Compound	Space group	Case	Method	Remark	Result
theta-Al2O3	C2/m	Si on Al's site next to interstitial H, charge +1, spin 1/2, on the Al site with 4 O at a mean 1.77 Å, about C1 symmetry, nucleus: Al with 6 O at 1.86 to 1.99 Å, 4.0 Å from the atom with the most spin	PBEsol on HSE06 geometries	this charge is never the stable one	quadrupole coupling eQVzz/h of ²⁷Al 3.49 MHz; net spin on the atom (in its Voronoi cell) 0.007 electrons
hexagonal La2O3	P-3m1	Al on La's site next to N on O's site, charge 0, spin 1/2, on the O site with 6 La at a mean 2.73 Å, about Cs symmetry, nucleus: Al with 4 O at 1.79 to 1.81 Å, part of the defect, 3.57 Å from the atom with the most spin	DD-PBE0 on HSE06 geometries	this charge is never the stable one	quadrupole coupling eQVzz/h of ²⁷Al 8.59 MHz; net spin on the atom (in its Voronoi cell) -0.001 electrons
wurtzite AlN	P63mc	Au on Al's site, charge -1, spin 1/2, about C3v symmetry, nucleus: Al with 4 N at 1.89 to 1.91 Å, 4.96 Å from the atom with the most spin	r2SCAN on HSE06 geometries	-	quadrupole coupling eQVzz/h of ²⁷Al 1.56 MHz; net spin on the atom (in its Voronoi cell) 0.007 electrons
ordered Hf0.5Zr0.5O2	Pc, #7	substitutional Al on the Hf site paired with substitutional Y on the Hf site, polar orthorhombic phase, Hf and Zr in alternate (001) planes, charge -1, spin 1/2, about C1 symmetry, nucleus: Al with 6 O at 1.90 to 2.01 Å, part of the defect, 1.9 Å from the atom with the most spin	r2SCAN on HSE06 geometries	this charge is never the stable one	quadrupole coupling eQVzz/h of ²⁷Al -4.06 MHz; net spin on the atom (in its Voronoi cell) -0.010 electrons
rutile GeO2	P42/mnm, #136	substitutional Al on the Ge site paired with substitutional Al on the Ge site, charge 0, spin 1, about Cs symmetry, nucleus: Al with 6 O at 1.85 to 2.02 Å, part of the defect, 2.02 Å from the atom with the most spin	PBEsol on HSE06 geometries	not a gapped ground state in this method	quadrupole coupling eQVzz/h of ²⁷Al -4.40 MHz; net spin on the atom (in its Voronoi cell) -0.005 electrons
diamond cubic Si	Fd-3m	Al on Si's site next to Au on Si's site, charge 0, spin 1, about C3v symmetry, nucleus: Al with 3 Si at 2.43 Å and 1 Au at 2.56 Å, part of the defect, 2.56 Å from the atom with the most spin	HSE06	the ground state is unsure	quadrupole coupling eQVzz/h of ²⁷Al 18.2 MHz; field-gradient asymmetry η 0.00; net spin on the atom (in its Voronoi cell) 0.024 electrons; net s spin on the atom (in its PAW sphere) -0.002 electrons; net p spin on the atom (in its PAW sphere) 0.002 electrons; net d spin on the atom (in its PAW sphere) 0.006 electrons
C	Fd-3m, #227	Al-vacancy complex, charge -1, spin 1, about D3d symmetry, nucleus: Al with 6 C at 2.02 Å, part of the defect, 2.02 Å from the atom with the most spin	HSE06	-	quadrupole coupling eQVzz/h of ²⁷Al 0.34 MHz; net spin on the atom (in its Voronoi cell) 0.039 electrons; net s spin on the atom (in its PAW sphere) -0.018 electrons; net p spin on the atom (in its PAW sphere) -0.034 electrons; net d spin on the atom (in its PAW sphere) 0.091 electrons
β-N4Si3	-	substitutional Al on the Si site paired with substitutional Mg on the Si site, charge 0, spin 1/2, about C1 symmetry, nucleus: Al with 4 N at 1.79 to 1.96 Å, part of the defect, 4.65 Å from the atom with the most spin	r2SCAN on HSE06 geometries	-	quadrupole coupling eQVzz/h of ²⁷Al 9.93 MHz; net spin on the atom (in its Voronoi cell) -0.001 electrons
m-O2Zr	-	substitutional Al on the Zr site paired with substitutional C on the O site, charge +2, spin 1/2, on the O site with 3 Zr at a mean 2.09 Å, about C1 symmetry, nucleus: Al with 4 O at 1.81 to 1.94 Å and 1 C at 1.94 Å, part of the defect, 1.94 Å from the atom with the most spin	DD-PBE0 on HSE06 geometries	-	quadrupole coupling eQVzz/h of ²⁷Al -8.21 MHz; net spin on the atom (in its Voronoi cell) 0.034 electrons
wurtzite GaN	P63mc, #186	substitutional Al on the Ga site paired with substitutional Mg on the Ga site, charge 0, spin 1/2, about C1 symmetry, nucleus: Al with 4 N at 1.85 to 1.91 Å, part of the defect, 3.8 Å from the atom with the most spin	r2SCAN on HSE06 geometries	may not be the lowest state of this charge; not fully relaxed; the cell is far too small for this state	quadrupole coupling eQVzz/h of ²⁷Al -3.65 MHz; net spin on the atom (in its Voronoi cell) 0.000 electrons